[DFT (LDA)] CdGaSn2 in P4/mmm: formation energy = 0.06 eV per atom
[DFT-PBEsol] Rb2YScSeS3 in Pm: formation energy = -1.80 eV per atom
[PET-OMAD-S (machine-learned potential)] LaRhSi3 in I4mm: formation energy = -0.89 eV per atom
[DFT (LDA)] Zn2HfO4 in Imma (remark: doubtful: it includes the strain energy of another functional's geometry): formation energy = -2.52 eV per atom
[DFT-HSE06] HgZnCdSe3 in Cc: formation energy = -0.65 eV per atom
[AM05] Sc2ZrAuCu2Al3 in Amm2: formation energy = -0.51 eV per atom
[DFT-PBEsol] RuAg4 in R-3m: formation energy = 0.25 eV per atom
[DFT-HSE06] Ca2GaAl in Cmcm: formation energy = -0.35 eV per atom
[DFT-HSE06] K2GaO2F in P-3m1: formation energy = -1.98 eV per atom
[SevenNet-0+D3(BJ) (machine-learned potential)] Mg2GeSe4 in Fd-3m: formation energy = -0.77 eV per atom
[LAK] Na2ZnCl4 in Cmmm: formation energy = -1.86 eV per atom
[AM05] Sr4Ir4CdInSi2 in I4mm (remark: doubtful: it includes the strain energy of another functional's geometry): formation energy = -0.44 eV per atom